DFT results

We ran HSE06 on a Ge atom (bonded to 2 Si at 2.38 to 2.39 Å and 2 Ge at 2.42 to 2.44 Å; 3.8 Å from the defect's centre; 2.1 Å into the Si0.5Ge0.5 from the interface) at a Ge vacancy (charge 0; 4.9 Å into the Si0.5Ge0.5 from the interface) in a stack of coherent epitaxial Si₀.₅Ge₀.₅ film on Si(001) (remark: one small model of the interface) and found that its ground-state intrinsic atomic orbital (IAO) charge on the germanium atom is -0.04 e.

When a Ge atom (bonded to 1 H at 1.67 Å, 2 Si at 2.37 Å and 1 Ge at 2.41 Å; bonded to the added H; 5.9 Å into the Si0.75Ge0.25 from the interface) at interstitial H (charge +1; 6.8 Å into the Si0.75Ge0.25 from the interface) in a stack of SiO₂ on Si₀.₇₅Ge₀.₂₅(001) pseudomorphic to Si is calculated with HSE06 (remark: one small model of the interface; the alloy is an ordered stand-in), the ground-state intrinsic atomic orbital (IAO) charge on the germanium atom is 0.17 e.